DFT results

Calculations on barium sulphide (BaS) in Fm-3m, cubic (on the lattice of PbS) with DFT (PBE) yield a bulk modulus K of 96 GPa. Experimentally, unstrained BaS (6-coordinated) has a bulk modulus of 55.1 GPa.
Calculations on a two-dimensional crystal of germanium carbide (GeC) (-0.8% uniaxial strain along a shortest lattice vector) with HSEsol yield an electron affinity χ of 2.5 eV.
With DFT (PBEsol), we obtain for Ga4Al2P5As in Cm, monoclinic (+2% biaxial strain in the (001) plane) a me* of 0.28 m0.
Calculations on a two-dimensional crystal of CaH4ZnO4 (-1% biaxial strain in its plane) with WC yield an ionization potential (IP) of 4.4 eV.
With DFT (PBEsol), we obtain for Ti2NbTa2C5 in R3m, rhombohedral (-2.25% uniaxial strain along [0001]) a mean atomic volume of 10 Å³/atom.
With MACE-MPA-0 (machine-learned potential), we obtain for Ta2RuN3 in P-6, hexagonal a mean atomic volume of 11 Å³/atom.
With PET-OMat-S (machine-learned potential), we obtain for wolframite-type ScTaO4 in P2/c (-1% uniaxial strain along [100]) a total energy per atom referenced to zero strain of 0.583 meV per atom and a σ (uniaxial, tension positive) of -1.556 GPa.
Calculations on Si3GeTa2 in F222, orthorhombic with DFT (PBE) yield a formation energy from the elements of 0.2 eV per atom.
Calculations on InBSb2 in R3m, rhombohedral (at 2 GPa) with r2SCAN meta-GGA yield a mean atomic volume of 24 Å³/atom.
Calculations on Bi3SbTe6 in Pm (+1.5% biaxial strain in the (001) plane) with SevenNet-0+D3(BJ) (machine-learned potential) yield a mean atomic volume of 33 Å³/atom.
With rev-vdW-DF2, we obtain for alpha-beryllium chloride in Ibam, orthorhombic a formation energy from the elements of -1.6 eV per atom. In the lab, BeCl2 (Ibam) shows a formation enthalpy of -489.9 kJ/mol (α', 298 K).
With DFT (PBE), we obtain for CoRu2NiSi4 in Pm, monoclinic a mean density of states in a window of roughly ±0.2 eV centred on EF of 0.321 states/eV per atom, a spin polarization near the Fermi level of 1.98 % and a maximum local spin moment of 0.338 μ_B.